First-principles data

Sr2Zn4In3Ge (C222) / PBEsol / density of electronic states g(E) within roughly 0.4 eV on either side of the Fermi level 0.378 states/eV per atom
Zr$_3$Ta$_4$C$_7$ (P1) / r²SCAN / density of electronic states g(E) within roughly 0.4 eV on either side of the Fermi level 0.258 states/eV per atom